When BaHgIn2Te4 (space group P4/nbm) is calculated with G0W0 from r2SCAN (with r2SCAN's spin-orbit coupling added), the theoretical least direct gap by G0W0 with spin-orbit coupling is 0.91 eV and the theoretical excess of the least direct gap over the band gap by G0W0 with spin-orbit coupling is 0.00 eV. When AuIn$_{3}$As$_{2}$Te$_{2}$ (space group P-42m) is calculated with G0W0 from r2SCAN (with r2SCAN's spin-orbit coupling added), the theoretical least direct gap by G0W0 with spin-orbit coupling is 1.15 eV and the theoretical excess of the least direct gap over the band gap by G0W0 with spin-orbit coupling is 0.00 eV. When NaSi$_{2}$N$_{3}$ (space group Cmc2$_{1}$) is calculated with G0W0 from r2SCAN, the theoretical least direct gap by G0W0 with spin-orbit coupling is 6.65 eV and the theoretical excess of the least direct gap over the band gap by G0W0 with spin-orbit coupling is 0.08 eV. When Cs2PtAs2 (space group Cmcm) is calculated with G0W0 from r2SCAN (with r2SCAN's spin-orbit coupling added), the theoretical least direct gap by G0W0 with spin-orbit coupling is 1.69 eV and the theoretical excess of the least direct gap over the band gap by G0W0 with spin-orbit coupling is 0.13 eV. When Ca$_{3}$LaAs$_{3}$ (space group R3c) is calculated with G0W0 from r2SCAN (with r2SCAN's spin-orbit coupling added), the theoretical least direct gap by G0W0 with spin-orbit coupling is 1.74 eV and the theoretical excess of the least direct gap over the band gap by G0W0 with spin-orbit coupling is 0.62 eV.